{"compound": "Ge₃C(112̄0) surface", "space_group": "P6̄m2", "system": "film 5.4 angstroms in thickness", "method": "PBEsol", "mean distance to the nearest neighbour [Å]": 2.086, "distance between the film's outermost nuclei [Å]": 4.686, "shortest distance between two atoms [Å]": 1.345}